| compound | case | theory | remark | ¹⁷O NMR quadrupolar coupling parameter C_Q [MHz] |
|---|---|---|---|---|
| amorphous phase of InGaZnO4 (3 K/ps quench) | O atom (bonded to 3 In and 1 Ga; 3.25 Å from the defect) at an O vacancy holding one H (charge +1; as H on metal; the missing O was bonded to 2 In and 1 Ga; nearest metals Ga at 1.9 Å, In at 2.0 Å, In at 2.4 Å, Ga at 3.3 Å and Zn at 3.4 Å) | HSE06 on r2SCAN geometries | such values missed their lab check; a learned potential made the glass | 4.87 |